- regular Sn-Al bond with added 2 H near the interface of amorphous Al2O3 on SnO(001), z = 0.7 Å into SnO, with z = 0 at interface 1: r²SCAN+rVV10 (remark: one site in one model; one charge is only metastable; the passivant doesn't stay bonded at the defect; the defect moves or rebonds away from this site; the same calculation in HSE06 missed its lab check) transition level above valence band of SnO (+2/0) 0.77 eV